Simulation summary

orthorhombic BaCdF4 (Cmcm, No. 63); r²SCAN; conduction-band effective mass 0.55 m0
LiCu2VSeS3 (Cm); mBJ (remark: doubtful); conduction-band effective mass 3.99 m0
ZrPt2Se5Te (Cm); optB88-vdW (remark: doubtful); conduction-band effective mass 0.55 m0
tetragonal HI2K (I4/mcm, No. 140); PBEsol+D3(BJ); conduction-band effective mass 0.81 m0
Ga5P2AsSb2 (I-4m2); HSE; conduction-band effective mass 0.08 m0
tetragonal BiCu2LaO2Se2 (P4mm, No. 99); rMS-RPBEl (remark: doubtful: the gap is so narrow that the bands may be inverted); conduction-band effective mass 0.15 m0
tetragonal CuGa4InTe8 (P-42m, No. 111); r²SCAN (remark: doubtful); conduction-band effective mass 0.12 m0
Sr2ZrPbO6 (Pm); r²SCAN; conduction-band effective mass 0.67 m0
triclinic Ag2GaSScSe3 (P1, No. 1); LDA (remark: doubtful); conduction-band effective mass 0.31 m0
trigonal GaN3ScY (P3m1, No. 156); LDA; conduction-band effective mass 0.34 m0
orthorhombic O8SiTiZr2 (Cmm2, No. 35); vdW-DF-cx (remark: doubtful); conduction-band effective mass 1.63 m0
tetragonal Ga2GeSe (I-42d, No. 122); HSE; conduction-band effective mass 0.06 m0